Calculated properties

ZrIr2Pd (P4/mmm)
functional: DFT-HSE06
calculated band gap: 0.00 eV